- Ca2MgO3 (P-3m1): rigid-ion Morse (force field) atomic volume 12.2 Å³/atom